{"compound": "monoclinic KCaPS4", "space_group": "#11", "method": "r²SCAN+rVV10", "E_above_hull [meV/atom]": 0.0, "cohesive energy (E_coh) [eV per atom]": 4.05, "density [g/cm³]": 2.33}
{"compound": "KFeVS3", "space_group": "P21/m", "method": "DFT (r2SCAN)", "net magnetic moment μ [μB per atom]": 0.0}
{"compound": "tetragonal Ca2HfRh5Si2", "space_group": "#127", "method": "DFT (r2SCAN)", "unscreened plasma frequency [eV]": 3.65, "RMS Fermi velocity [×10⁵ m/s]": 5.67, "resistivity–mean free path product (ρλ) [×10⁻¹⁶ Ω m²]": 21.6, "lowest plasma frequency ωp [eV]": 2.25, "maximum plasma energy ħω_p [eV]": 5.48, "ρλ product along the best axis [×10⁻¹⁶ Ω m²]": 9.62}
{"compound": "cubic MgRuIrSi", "space_group": "#216", "method": "DFT (r2SCAN)", "Ru-4d N(EF) per eV per Ru atom": 0.57, "Ir-5d N(EF) per eV per Ir atom": 0.29, "Si-3p N(EF) per eV per Si atom": 0.14}
{"compound": "CaU2O7", "space_group": "R-3m", "method": "DFT (r2SCAN)", "hole effective mass mh* in the (001) plane [mₑ]": 1.8, "hole effective mass along the c axis [mₑ]": 13}
{"compound": "tetragonal Y2Ir4GaSn3", "space_group": "#115", "method": "DFT (r2SCAN)", "formation energy from the elements [eV per atom]": -0.6}
{"compound": "rhombohedral CaCu5In", "space_group": "#166", "method": "DFT (r2SCAN)", "free-carrier plasma energy without interband screening [eV]": 4.71, "smallest principal value of unscreened ħω_p [eV]": 4.10, "lowest volume plasmon energy Ep [eV]": 11.51, "quasi-static Q_LSPR (−ε1/ε2) at 633 nm": 1.3, "solar absorptivity of the opaque material [%]": 27, "visible transmittance T_vis at a film thickness of 10 nm [%]": 37}
{"compound": "orthorhombic Ca6CuIn5", "space_group": "#65", "method": "DFT (r2SCAN)", "nearest-neighbour Ca–Cu distance [Å]": 3.18, "nearest-neighbour Ca–In distance [Å]": 3.22}
{"compound": "monoclinic La8Ga2Bi", "space_group": "#12", "method": "DFT (r2SCAN)", "Fermi-level DOS including spin-orbit effects [per eV per atom]": 0.97}
{"compound": "rhombohedral Hf2V3Pt", "space_group": "#166", "method": "DFT (r2SCAN)", "nearest-neighbour spacing d(V–V) [Å]": 2.54, "nearest-neighbour V–Pt distance [Å]": 2.63, "nearest-neighbour Hf–Pt distance [Å]": 2.98}
{"compound": "monoclinic NaNbOCl4", "space_group": "#5", "method": "r²SCAN+rVV10", "m*_DOS,h [mₑ]": 11, "effective DOS Nv (T = 300 K) [cm^-3]": 9.2e+20, "E(VB) − E(VB−1) [eV]": 0.13}
{"compound": "monoclinic Cs2KNa2ReO6", "space_group": "#12", "method": "r²SCAN with spin–orbit coupling", "hole-band spin splitting [meV]": 0.00, "valence-band spin-splitting coefficient α [eV Å]": 0.00, "conduction-band spin splitting Δc [meV]": 0.00, "coefficient α of the linear-in-k spin splitting in the conduction band [eV Å]": 0.00}
{"compound": "trigonal WMo3Se4S4", "space_group": "#156", "method": "r²SCAN+rVV10", "occupied S 3p band center relative to the valence band maximum [eV]": -4.17}
{"compound": "rhombohedral La3Fe7B2", "space_group": "#166", "method": "DFT (r2SCAN)", "EFG tensor eigenvalue Vzz for B [×10²¹ V/m²]": -0.06, "EFG asymmetry parameter η at the B site": 0.00, "absolute value of the nuclear quadrupole coupling constant of boron [MHz]": 0.058, "highest nuclear quadrupole resonance frequency of boron [MHz]": 0.029}
{"compound": "C4H5ON2Br", "space_group": "P-1", "method": "r²SCAN+rVV10", "nitrogen 2p occupation number per atom": 3.8, "occupied N 2p band center relative to the valence band maximum [eV]": -4.60, "bromine 4p occupation number per atom": 5.0, "occupied Br 4p band center relative to the valence band maximum [eV]": -2.92}
{"compound": "trigonal SrCaAu2Bi2", "space_group": "#164", "method": "r²SCAN+rVV10", "modulus of rigidity [GPa]": 24.0, "modulus of elasticity [GPa]": 62.1, "Poisson's ratio ν": 0.30, "density [g/cm³]": 9.35, "bulk modulus (K) [GPa]": 44.0, "universal elastic anisotropy index": 1.3}